Simulation summary

trigonal W2Sn3S6Se4 (No. 156); r2SCAN+rVV10; cell volume per atom 22.2 Å^3/atom
BaSrTiRuO6 (F-43m); HSE06 hybrid DFT; cell volume per atom 12.2 Å^3/atom
monoclinic In2Ti2O7 (No. 12), +1% (001) biaxial strain; r2SCAN meta-GGA; cell volume per atom 13.9 Å^3/atom
orthorhombic In2SnS (No. 25); r2SCAN meta-GGA; cell volume per atom 31.2 Å^3/atom